Calculated properties

r2SCAN meta-GGA run on monoclinic Sr3BaGe2As4 (space group P21) finished: hole mass (harmonic mean over directions) = 0.824 m_e, median energy of the optical transitions = 3.321 eV, energy of mixing from Ba2GeAs2 and Sr2GeAs2 in the P21/c structure = 7.427 meV/atom
HSE06 hybrid DFT run on FePtNi2 (space group I-4m2) finished: density of states within about 0.4 eV of the Fermi level = 0.289 states/eV per atom, spin polarisation near the Fermi level = -36.97 %, largest spin moment on one atom = 3.520 μB
HSE06+D3(BJ) run on WMoSSe3 (space group R3m) finished: calculated widest gap near the Fermi level = 1.034 eV, calculated gap between filled and empty levels = 1.034 eV
MS0 run on (1 0 0) tetragonal MnPdCaGe2 surface (space group I-4m2), 4.1 Å film finished: density of states within about 0.2 eV of the Fermi level = 0.495 states/eV per atom, largest spin moment on one atom = 4.150 μB
r2SCAN meta-GGA run on K3ScH2F4 (space group C2/m) (remark: doubtful) finished: hole mass (harmonic mean over directions) = 2.021 m_e
PBEsol+DMFT run on FeNiSe4 (space group C2/m), Co substituting for Ni, 1 in 6 finished: largest lasting moment of a d shell in the paramagnet = 1.413 μB, largest instantaneous moment of a d shell = 2.086 μB
r2SCAN meta-GGA run on orthorhombic ordered Mg0.5Zn0.5Te (space group Pnma), neutral Zn vacancy, 32-atom cell (remark: doubtful: the moment doesn't fit the electron count, so bands are partly filled on this k-mesh) finished: calculated widest gap near the Fermi level = 1.948 eV, calculated gap between filled and empty levels = 0.000 eV
PET-MAD-S 1.6 (machine-learned potential) run on hexagonal AlTi4C2S (space group P-6m2), neutral Al vacancy, 32-atom cell, from the pure elements finished: formation energy = 3.09 eV